Simulation summary

## In6PNAs4 [Pmm2], 2 + 2 superlattice
PBE+D3 results
formation enthalpy: -0.1 eV atom⁻¹

## ordered Cd0.75Zn0.25S0.5Se0.5 [Pm, no. 6]
DFT-PBE results
CBM effective mass: 0.09 m0

## PbSi2Ge3 [Imm2, no. 44]
PET-MAD-S 1.6 (machine-learned potential) results
K0: 63 GPa

## Si3Ge3Sn2 [Pc], 2 + 2 superlattice
DFT-PBEsol results
formation enthalpy: 0.1 eV atom⁻¹

## Sb2Se2Te, 2D sheet, two layers, turned 180°, Se over Se
PET-OMAD-S+D3(BJ) (machine-learned potential) results
adhesion energy between the two layers: 0.396 J/m2

## Mg2ZnCdTe4 [P-4m2], 3 + 3 superlattice
HSE06@PBE results
computed band gap Eg: 2.3 eV

## NaInI4 [P3m1, no. 156]
r2SCAN+D3(BJ) results
density of electronic states g(E) within roughly 0.4 eV on either side of the Fermi level: 0.624 states/eV per atom

## TaNbCN [P3m1, no. 156]
MACE-MPA-0 (machine-learned potential) results
formation enthalpy: -0.6 eV atom⁻¹

## ordered In0.5Ga0.5S0.5Se0.5, 2D sheet, two layers, turned 180°, Se over S
PBE+D3(BJ) results
remark: doubtful
electron affinity (EA): 4.7 eV

## BiScO3 [R3c, no. 161]
RPBE results
CBM effective mass: 0.73 m0

## PtSe2, 2D sheet, two layers, parallel, Se over a deeper Se
DFT-HSE06 results
computed band gap Eg: 0.6 eV

## ordered Hf0.5Zr0.5MoN2 [P-6m2, no. 187], 1 + 1 superlattice
TPSS results
density of electronic states g(E) within roughly 0.4 eV on either side of the Fermi level: 0.281 states/eV per atom